- Sr3Cu2Zn2As4 in P-3m1, +1.2% (0001) biaxial strain: SevenNet-l3i5 (machine-learned potential) average volume per atom 23.2 A^3/atom
- MnSb4 in Fmmm: PBEsol+SOC density of electronic states g(E) within roughly 0.4 eV on either side of the Fermi level 0.676 states/eV per atom, highest spin magnetic moment among all atomic sites 2.823 μB, maximum absolute local orbital moment 0.068 μB
- La3Al15Ti5O37 in Cc: r²SCAN (remark: doubtful: the cell isn't fully relaxed) formation energy from the elements -3.27 eV per atom
- Sr3NiN2O in P4/mmm: HSE06 (remark: not the ground state) net magnetic moment μ 0.29 μB/atom
- TiHf2TaSi4 in Pmmm, -1.5% uniaxial strain along [100]: optB88-vdW calculated VBM–CBM gap 0.00 eV
- V4Pd3Pt in Fmm2: SOGGA average volume per atom 13.6 A^3/atom
- Co2AlSn in P4/mmm, P4/mmm configuration, 33% heteroatomic pairs: r²SCAN net magnetic moment μ 0.35 μB/atom
- Ga2Al5P4As3 in R3m: PET-MAD-S 1.6 (machine-learned potential) bulk modulus B0 74 GPa
- ordered GaTe0.625Se0.375 in Pm, Pm configuration, 19% heteroatomic pairs: AK13 calculated smallest direct gap 1.465 eV
- CaZnBiSb in I4/mmm, -1% (100) biaxial strain: HSE06 density of electronic states g(E) within roughly 0.2 eV on either side of the Fermi level 0.120 states/eV per atom, strain energy 1.241 meV/atom, avg. in-plane stress (+ = tension) -0.702 GPa
- GaAl5P6 in P31m, -0.5% uniaxial deformation along [11-20]: HSE06@PBE calculated smallest direct gap 2.889 eV
- Rb2LiCrI6 in P-3m1: MS1 net magnetic moment μ 0.30 μB/atom
- HfMnCoRh in F-43m, -0.5% uniaxial strain along [001]: r²SCAN density of electronic states g(E) within roughly 0.2 eV on either side of the Fermi level 0.315 states/eV per atom, avg. Fermi velocity vF 4.748 10⁵ m/s, spin polarization near the Fermi level 67.49 %, highest spin magnetic moment among all atomic sites 3.847 μB, strain energy 0.129 meV/atom, uniaxial stress (+ tensile, − compressive) -0.557 GPa
- Ti5Ta in P-62m, +1.2% uniaxial deformation along [0001]: HSE06 average volume per atom 17.5 A^3/atom
- Ir7Sn in Fm-3m: r²SCAN bulk modulus B0 330 GPa
- MoNiAg2Al6 in Amm2, -1% uniaxial strain along [100]: PBEsol+DMFT calculated VBM–CBM gap 0.00 eV
- NbRu5Si4 in P4/mmm: optB88-vdW calculated VBM–CBM gap 0.00 eV
- ZrNbF6 in Fm-3m: r²SCAN (remark: doubtful: a missing or small moment may come from starting with too little spin, or none) formation energy from the elements -3.22 eV per atom
- Mo2AlCo5 in Amm2: HSE03 calculated VBM–CBM gap 0.00 eV
- Ag5BiO5 in C2/m, +0.8% (001) biaxial strain: MACE-MPA-0 (machine-learned potential) strain energy 0.470 meV/atom, avg. in-plane stress (+ = tension) 0.622 GPa
- MnFe3Ni12 in P4/mmm, on the lattice of MnPd3Ni12: PBEsol density of electronic states g(E) within roughly 0.4 eV on either side of the Fermi level 0.861 states/eV per atom, spin polarization near the Fermi level -44.62 %, polycrystalline shear modulus in the Voigt-Reuss-Hill approximation 91.61 GPa, modulus of elasticity (Hill average) 231.1 GPa, elastic modulus C11 238.9 GPa, elastic modulus C12 120.5 GPa
- CrRh4 in I4/m, -3% biaxial strain in (001), no Poisson relaxation: r²SCAN calculated VBM–CBM gap 0.00 eV
- ordered Ta0.5Nb0.5W in Pmmm, +1.5% (001) biaxial strain: SevenNet-0 (machine-learned potential) average volume per atom 17.3 A^3/atom
- IrNi3Ag6Al2 in P3m1: AM05 (remark: doubtful: it includes the strain energy of another functional's geometry) formation energy from the elements 0.11 eV per atom
- Zr2VCo2Cu in P-1: PBEsol density of electronic states g(E) within roughly 0.4 eV on either side of the Fermi level 1.088 states/eV per atom, energy relative to the C2/m ordering -0.146 meV/atom
- CrNiAl2 in P4/mmm: LDA (remark: doubtful: it includes the strain energy of another functional's geometry) formation energy from the elements -0.27 eV per atom
- Au3Al in I4/mmm: PBEsol n(589 nm) 2.064, extinction coefficient κ (λ = 193 nm) 1.597
- BaZrAs2 in P63/mmc: vdW-DF2 average volume per atom 29.2 A^3/atom
- La2Cd6SiGe in Amm2: SG4 (remark: doubtful: it includes the strain energy of another functional's geometry) formation energy from the elements -0.38 eV per atom
- C7H5NS5 in P-1: HISS calculated VBM–CBM gap 1.98 eV
- Mg2RuAl in P63/mmc: PBEsol density of electronic states g(E) within roughly 0.2 eV on either side of the Fermi level 0.490 states/eV per atom
- W2S3Se in Cm: rev-vdW-DF2 hole effective mass mh* harmonically averaged over directions 0.746 m₀